Simulation summary

Q: What does r²SCAN give for Ga1 Si1 Sr1 Zn2 in #107?
A: The real dielectric function ε1(633 nm) is 6.1 and the imaginary part of the relative permittivity at 633 nm is 20.